Computed values

[HSE06 hybrid DFT] baddeleyite (zirconium(IV) oxide), N substituting for O (NO), charge +2, spin 1/2, on the O site with 3 Zr at a mean 2.09 Å, about C1 symmetry, nucleus: Zr with 7 O at 2.07 to 2.30 Å, 3.13 Å from the atom with the most spin (remark: the isotropic part lacks core polarization): anisotropic component (A∥ − A_iso)/2 of the ⁹¹Zr hyperfine tensor = -1.85 MHz
[DD-PBE0 on HSE06 geometries] ordered Hf0.5Zr0.5O2 (space group No. 7), interstitial N atom (N(i)), polar orthorhombic phase, Hf and Zr in alternate (001) planes, charge -2, spin 1/2, about C1 symmetry, nucleus: Zr with 1 N at 2.11 Å and 7 O at 2.14 to 2.61 Å, 2.11 Å from the atom with the most spin (remark: this charge is never the stable one; the isotropic part lacks core polarization): anisotropic component (A∥ − A_iso)/2 of the ⁹¹Zr hyperfine tensor = -1.31 MHz